HSE06 on r2SCAN+rVV10 geometries gives an unsupported 6-cation-layer (001) slab cleaved from ferroelectric o-Hf0.5Zr0.5O2 (Pca21) (polar axis c, Hf and Zr in alternate planes, with 2 × (OH⁻ added on the positive face and H⁺ added on the negative face) per 26 Å² cell, faces named by its polarization as cut) (remark: not checked against measurements) a polymorph energy of the bulk from which the slab was cut, measured from the monoclinic (P21/c) bulk of 67.1 meV per cation. DFT (r2SCAN) gives Br on O's site in β-Ga2O3 [C2/m] (in its lowest form at each charge) (remark: not checked against measurements) a lowest principal elastic dipole moment at charge +1 and E_F = E_v (positive sign: defect expands the lattice) of 12.7 eV, an intermediate principal component of the defect elastic dipole in charge state +1, Fermi energy at the valence-band maximum, positive for a defect that expands the host of 14.5 eV and a highest elastic dipole principal value for the defect with charge +1, Fermi level at the top of the valence band (expansion positive) of 20.1 eV. DFT (r2SCAN) predicts that an In atom (bonded to 6 O; 3.65 Å from the defect) at an O vacancy holding one H (charge -1; as H on metal; the missing O was bonded to 2 In and 2 Ga; nearest metals Ga at 1.8 Å, Ga at 2.2 Å, In at 2.3 Å, In at 2.3 Å and Ga at 3.4 Å) in amorphous In-Ga-Zn-O (In:Ga:Zn = 4:1:1) (remark: not checked against measurements; a learned potential made the glass; the structure isn't a minimum in HSE06; it may ionize in a larger cell; metals trap two of the electrons, and in HSE06 such forms are almost never as stable as charge +1; without the cell's charged background, about 0.2 eV higher per unit of positive charge; with the core hole its sign may differ) has an In 1s BE shift (initial state only) vs. mean In BE of the defect-free film of -0.26 eV and an initial-state In 1s core-level shift (CLS) from the same atom's binding energy in the pristine structure of 0.08 eV. DFT (r2SCAN) gives polar orthorhombic (Pca21) ZrO2 with Gd on 6.25% of the cation sites and compensating vacancies on 1.56% of the O sites (clamped to the polar phase's (001) plane at -3% biaxial strain, in its own lowest orientation, one quasi-random Zr30Gd2O63 cell) (remark: not checked against measurements) a film energy relative to the polar orthorhombic phase (Pca2_1) film of -56.5 meV per formula unit. PBEsol ΔSCF on r2SCAN+rVV10 geometries gives a Co atom (bonded to 3 C and N, and to Al of the surface) of intact adsorbed Co(CO)3(NO) on clean NiAl(110) (coverage 1.08 per nm²) (remark: its lab check passed, but had no case like this; its calibration, in a metal, may not carry over; less sure for a transition metal in a compound) a Co 2p3/2 binding energy (referenced to the Fermi level, calibrated to one measured line) of 779.69 eV. RPBE//rev-vdW-DF2 gives the cyclic adsorbate CH(SiI3)CHCHCHCH on the silicon-terminated (011) facet of RhSi (MnP-type phase, lattice constants b < a < c) (remark: the same calculation in rev-vdW-DF2 missed its lab check) an adsorption energy E_ads (negative = bound) of -0.06 eV and an E_form using HI, SiH4, CH4 and H2 gases as references of 4.82 eV. PBEsol on r2SCAN geometries gives Hf_Rh at the unstable stacking fault along the 1/6[11-2] slip path on (111) in rhodium [Fm-3m] (remark: not checked against measurements) a segregation energy at the site closest to the fault plane (negative = bound) of -0.128 eV and a segregation energy at the lowest-energy site near the fault (negative = bound) of -0.138 eV. LAK on r2SCAN geometries gives an O atom (bonded to 3 In and 1 Zn; 3.37 Å from the defect) at an O vacancy holding one H (charge +1; as H on metal; the missing O was bonded to 1 In and 3 Zn; nearest metals In at 2.0 Å, Zn at 2.1 Å, Zn at 2.2 Å, Zn at 2.7 Å and Zn at 3.2 Å) in amorphous In-Ga-Zn oxide (In:Ga:Zn = 3:1:1) (remark: such values missed their lab check; a learned potential made the glass) a C_Q(¹⁷O) of 2.37 MHz.